Simulation summary

With r2SCAN meta-GGA, we obtain for Al4Ga3B3P8As2 (space group No. 8) a calculated density of 3.455 g cm⁻³, an average nearest-neighbor distance of 2.198 Å, a length of lattice vector a of 30.39 Å, a cell length b of 3.673 Å, a cell parameter along the c axis of 6.443 Å and a ∠(a, c) of the conventional cell of 92.95 degrees.
Calculations on Li3VS3Se (space group R3m) with r2SCAN meta-GGA yield a calculated density of 1.927 g cm⁻³, an average nearest-neighbor distance of 2.272 Å and a mean separation ⟨d⟩ between lithium and its 4 closest neighbors of 2.482 Å.
With r2SCAN meta-GGA, we obtain for Sc2IrPt3 (space group No. 166) a calculated density of 13.99 g cm⁻³, an average nearest-neighbor distance of 2.774 Å, a length of lattice vector a of 5.241 Å, a cell parameter along the c axis of 12.99 Å and a mean separation ⟨d⟩ between platinum and its 6 closest neighbors of 2.627 Å.
Calculations on Hf2SiGe (space group P4/mmm) with r2SCAN meta-GGA yield a calculated density of 9.792 g cm⁻³, an average nearest-neighbor distance of 2.687 Å, a mean separation ⟨d⟩ between silicon and its 6 closest neighbors of 2.687 Å and a mean separation ⟨d⟩ between germanium and its 6 closest neighbors of 2.687 Å.
Calculations on Fe4RuCo4Ni (space group No. 6) with DFT (PBEsol) yield a calculated density of 9.199 g cm⁻³, an average nearest-neighbor distance of 2.415 Å, a length of lattice vector a of 6.229 Å, a cell length b of 2.688 Å, a cell parameter along the c axis of 6.711 Å and a ∠(a, c) of the conventional cell of 96.14 degrees.
Calculations on Hf2Zr2C2SO (space group P2/m) with r2SCAN meta-GGA yield a calculated density of 9.195 g cm⁻³, an average nearest-neighbor distance of 2.334 Å, a length of lattice vector a of 5.790 Å, a cell length b of 3.340 Å, a cell parameter along the c axis of 11.59 Å and a ∠(a, c) of the conventional cell of 99.67 degrees.
With r2SCAN meta-GGA, we obtain for V4Cr5 (space group No. 12) a calculated density of 7.111 g cm⁻³, an average nearest-neighbor distance of 2.454 Å, a length of lattice vector a of 8.841 Å, a cell length b of 4.025 Å, a cell parameter along the c axis of 7.494 Å and a ∠(a, c) of the conventional cell of 125.7 degrees.
With HSE06 hybrid DFT, we obtain for Sr2SnTe3 (space group No. 15) a calculated density of 5.155 g cm⁻³, an average nearest-neighbor distance of 3.194 Å, a length of lattice vector a of 14.82 Å, a cell length b of 6.635 Å, a cell parameter along the c axis of 9.347 Å and a ∠(a, c) of the conventional cell of 108.4 degrees.
Calculations on Rb3TlTa2S2Br10 (space group No. 25) with r2SCAN meta-GGA yield a calculated density of 4.822 g cm⁻³, an average nearest-neighbor distance of 2.753 Å, a length of lattice vector a of 7.339 Å, a cell length b of 7.345 Å, a cell parameter along the c axis of 10.77 Å and a mean separation ⟨d⟩ between thallium and its 12 closest neighbors of 3.702 Å.
With r2SCAN meta-GGA, we obtain for InAg (space group No. 51) a calculated density of 9.068 g cm⁻³, an average nearest-neighbor distance of 2.933 Å, a mean separation ⟨d⟩ between silver and its 12 closest neighbors of 3.061 Å and a mean separation ⟨d⟩ between indium and its 12 closest neighbors of 3.075 Å.
Calculations on NbAgIn (space group No. 63) with r2SCAN meta-GGA yield a calculated density of 9.265 g cm⁻³, an average nearest-neighbor distance of 2.796 Å and a mean separation ⟨d⟩ between silver and its 11 closest neighbors of 2.962 Å.
With r2SCAN meta-GGA, we obtain for Be2Si2AsP3 (space group Pm) a calculated density of 2.915 g cm⁻³, an average nearest-neighbor distance of 2.200 Å, a length of lattice vector a of 5.150 Å, a cell length b of 3.663 Å, a cell parameter along the c axis of 7.310 Å and a ∠(a, c) of the conventional cell of 90.03 degrees.
With r2SCAN meta-GGA, we obtain for Mg8Ru4AlIn3 (space group Imm2) a calculated density of 5.341 g cm⁻³, an average nearest-neighbor distance of 2.675 Å, a length of lattice vector a of 4.523 Å, a cell length b of 16.82 Å, a cell parameter along the c axis of 7.928 Å and a mean separation ⟨d⟩ between indium and its 3 closest neighbors of 2.655 Å.
With DFT (PBEsol), we obtain for FeCo3 (space group No. 221) a calculated density of 9.079 g cm⁻³, an average nearest-neighbor distance of 2.469 Å, a mean separation ⟨d⟩ between iron and its 12 closest neighbors of 2.469 Å and a mean separation ⟨d⟩ between cobalt and its 12 closest neighbors of 2.469 Å.
With r2SCAN meta-GGA, we obtain for MoW2Ge3Si3 (space group No. 38) a calculated density of 9.939 g cm⁻³, an average nearest-neighbor distance of 2.611 Å, a length of lattice vector a of 4.621 Å, a cell length b of 13.87 Å, a cell parameter along the c axis of 7.986 Å and a mean separation ⟨d⟩ between tungsten and its 10 closest neighbors of 2.661 Å.
With r2SCAN meta-GGA, we obtain for NiAlO4 (space group Pmmm) a calculated density of 4.651 g cm⁻³, an average nearest-neighbor distance of 1.848 Å, a length of lattice vector a of 2.858 Å, a cell length b of 6.112 Å, a cell parameter along the c axis of 6.118 Å and a mean separation ⟨d⟩ between nickel and its 6 closest neighbors of 1.853 Å.